1. amorphous InGaZnO4 of low density (5.53 g/cm³), O atom (neighbours Zn at 1.85 Å (which has 3 O), Ga at 1.91 Å (4 O), In at 2.21 Å (6 O), In at 2.41 Å (6 O); 2.69 Å from the defect) at interstitial H (charge 0; as H on metal; nearest metals Zn at 1.8 Å, Zn at 1.8 Å, Zn at 2.8 Å, Ga at 3.1 Å and Ga at 3.1 Å): LAK on r²SCAN geometries (remark: a learned potential made the glass; the structure isn't a minimum in HSE06; this form is never the stable one in HSE06) atomic s spin population ρ$_s$ in the PAW sphere 0.002 electrons, spin-up minus spin-down p occupancy of the atom's PAW sphere 0.056 electrons